1. Co4Ni3Pt3Cu2 (space group I4/mmm): HSE06 density of electronic states g(E) within roughly 0.4 eV on either side of the Fermi level 0.371 states/eV per atom, spin polarization P close to the Fermi level -49.61 %, maximum site-projected spin moment 2.341 Bohr magnetons, ΔH_mix relative to Co2Pt3Cu (P4/mmm) and Co2Ni3Cu (P4/mmm) -56.06 meV atom⁻¹